N12 run on Ta₂V intermetallic [#123] finished: mean atomic volume = 16.2 Å^3/atom
HSE06 run on Cs2PdBi2 [Cmcm], (010) surface, 22.7 Å film finished: avg. NN distance rNN = 3.133 Å, extent of the slab's atomic coordinates along the surface normal = 21.17 Å, shortest interatomic distance = 2.752 Å
PBEsol run on ordered AgGaSe₀.₅Te₁.₅ [#5] finished: G_VRH = 18.19 GPa, VRH-averaged elastic modulus E = 48.83 GPa, VRH Poisson's ratio = 0.342, polycrystalline longitudinal sound velocity = 3.562 km/s, S-wave velocity of the polycrystalline material = 1.744 km/s, Debye temperature derived from elastic moduli = 191.2 K
r²SCAN-L run on SiC [P3m1], Se substituting for C (site 5 of 5), 1 in 20 finished: theoretical largest spacing between adjacent energy levels near the Fermi level = 0.644 eV, theoretical energy gap between occupied and unoccupied states = 0.644 eV [expt.: undoped SiC (3C): band gap 2.3 eV (indirect; same value listed for 0 K and room temperature)]